First-principles data

PW6B95-D3(BJ)//ωB97X-D3(BJ) predicts that the gas-phase silylation WOF4 + Si2Cl6 → WO(SiCl3)F3 + SiCl3F (remark: not checked against measurements) has a 298 K reaction enthalpy of -12.4 kJ/mol.
ωB97M-V//ωB97X-D3(BJ) gives TiBr₄ + GeH₄ → TiHBr₃ + GeH₃Br (gas-phase ligand exchange) (remark: not checked against measurements) a 298 K reaction enthalpy of 88.1 kJ/mol, a reaction Gibbs energy Δ_rG at 100 °C and 1 bar of 74.4 kJ/mol, a reaction Gibbs energy Δ_rG at 200 °C and 1 bar of 70.2 kJ/mol, a reaction Gibbs energy Δ_rG at 300 °C and 1 bar of 65.8 kJ/mol and a reaction Gibbs energy Δ_rG at 400 °C and 1 bar of 61.3 kJ/mol.
r2SCAN-D4//ωB97X-D3(BJ) gives the gas-phase oxidative addition Rh(hfac)(CO) + N2H4 → Rh(hfac)(NH2)2(CO) (hfac: hexafluoroacetylacetonate) (remark: the same calculation in ωB97M-V missed its lab check on transition metals' reaction enthalpies) a 298 K reaction enthalpy of -169.0 kJ/mol.
PBE0-D3(BJ)//ωB97X-D3(BJ) predicts that the gas-phase reaction Ti(OH)F₃ + H₂O → Ti(OH)₂F₂ + HF (remark: the same calculation in ωB97M-V missed its lab check on transition metals' reaction enthalpies) has a 298 K reaction enthalpy of 42.5 kJ/mol.
PW6B95-D3(BJ)//ωB97X-D3(BJ) gives the gas-phase reaction Mo(CO)5 + B(OH)(OSiH3)2 → MoH(OB(OSiH3)2)(CO)5 (second reactant: a molecular model of boron's hydroxyl; surface modeled: silica) (remark: not checked against measurements; the path may end in a higher isomer of the product) a 298 K reaction enthalpy of 0.5 kJ/mol.
PW6B95-D3(BJ)//ωB97X-D3(BJ) predicts that the gas-phase reaction WH₂Br₃ + H₂ → WH₃Br₂ + HBr (remark: the same calculation in ωB97M-V missed its lab check on transition metals' reaction enthalpies; strong spin-orbit coupling is left out) has a 298 K reaction enthalpy of 111.3 kJ/mol.
r2SCAN-D4//ωB97X-D3(BJ) gives SiH(OCH₃)₃ + AlH₃ → SiH₂(OCH₃)₂ + AlH₂(CH₃O) (gas-phase ligand exchange) (remark: not checked against measurements) a 298 K reaction enthalpy of -20.0 kJ/mol.
PW6B95-D3(BJ)//ωB97X-D3(BJ) predicts that the gas-phase abstraction Ru(cymene)(tmm) + F → Ru(cyclo[C(C(CH3)2)CHCHC(CH3)CHCH])(tmm) + HF (cymene: p-cymene, tmm: trimethylenemethane) (remark: the same calculation in ωB97M-V missed its lab check on transition metals' reaction enthalpies) has a 298 K reaction enthalpy of -204.7 kJ/mol.
ωB97M-V//ωB97X-D3(BJ) gives WHCl₅ + BH₃ → WH₂Cl₄ + BH₂Cl (gas-phase ligand exchange) (remark: not checked against measurements) a 298 K reaction enthalpy of -72.7 kJ/mol, a reaction Gibbs energy Δ_rG at 100 °C and 1 bar of -78.3 kJ/mol, a reaction Gibbs energy Δ_rG at 200 °C and 1 bar of -79.7 kJ/mol, a reaction Gibbs energy Δ_rG at 300 °C and 1 bar of -81.0 kJ/mol and a reaction Gibbs energy Δ_rG at 400 °C and 1 bar of -82.4 kJ/mol.
PBE0-D3(BJ)//ωB97X-D3(BJ) predicts that In(CH₃)₃ + TiCl₄ → In(CH₃)₂Cl + Ti(CH₃)Cl₃ (gas-phase ligand exchange) (remark: not checked against measurements) has a 298 K reaction enthalpy of -8.2 kJ/mol.
PW6B95-D3(BJ)//ωB97X-D3(BJ) gives the gas-phase reaction Hf(CH3O)(MeCp)2(CH3) + SiH(NH2)3 → HfH(CH3O)(MeCp)(CH3) + Si(NH2)3(cyclo[C(CH3)CHCHCHCH]) (second reactant: a molecular model of a hydride on nitride; surface modeled: silicon nitride) (remark: not checked against measurements) a 298 K reaction enthalpy of 177.2 kJ/mol.
r2SCAN-D4//ωB97X-D3(BJ) gives the gas-phase abstraction TaH3Cp2 + NH2 → TaH2Cp2 + NH3 (remark: the same calculation in ωB97M-V missed its lab check on transition metals' reaction enthalpies; strong spin-orbit coupling is left out) a 298 K reaction enthalpy of -170.0 kJ/mol.
CCSD(T)//ωB97X-D3(BJ) predicts that the gas-phase reaction Ga(CH₃)(OH)₂ + H₂O → Ga(OH)₃ + CH₄ has a 298 K reaction enthalpy of -57.1 kJ/mol.
PW6B95-D3(BJ)//ωB97X-D3(BJ) predicts that GeCl₄ + GeH₄ → GeHCl₃ + GeH₃Cl (gas-phase ligand exchange) (remark: not checked against measurements) has a 298 K reaction enthalpy of -7.7 kJ/mol.
CCSD(T)//ωB97X-D3(BJ) predicts that AlH(CH₃)₂ + SiF₄ → AlH(CH₃)F + SiF₃CH₃ (gas-phase ligand exchange) (remark: not checked against measurements) has a 298 K reaction enthalpy of -64.5 kJ/mol.
r2SCAN-D4//ωB97X-D3(BJ) predicts that the gas-phase addition Mo((CH3)3CN)2(N(CH3)2)2 + SiH4 → MoH(SiH3NC(CH3)3)((CH3)3CN)(N(CH3)2)2 (remark: not checked against measurements) has a 298 K reaction enthalpy of 2.1 kJ/mol.